When the oxygen vacancy with added nitrogen near the interface between Si4O5N2 and (001) silicon (d_int = 0.3 Å (in a-Si4O5N2, from interface #1)) is calculated with HISS (remark: one site in one model; not checked against measurements), the energy required to remove the N atom to a free neutral atom at fixed defect charge 0 is 4.83 eV, the N binding energy with respect to the isolated atom, Fermi energy at the valence-band edge of Si (positive if binding is favourable) is 4.87 eV, the Eb vs. free N atom (EF at Si midgap, positive if bound) is 5.21 eV and the E_bind (isolated N atom reference, EF = E_CBM(Si), > 0 if bound) is 5.91 eV. We ran HSE06 on an O vacancy with added N near the interface of amorphous SiO2 on amorphous InGaZnO4 (model 2) (0.5 Å into the amorphous InGaZnO4 from interface 2) (remark: one site in one model; the defect moves or rebonds away from this site; a lower structure may be missing; includes a wider rearrangement of the stack; an unsure charge correction; not checked against measurements) and found that its binding energy with respect to atomic N (positive = exothermic binding) at EF = EV of amorphous InGaZnO4 is 4.17 eV.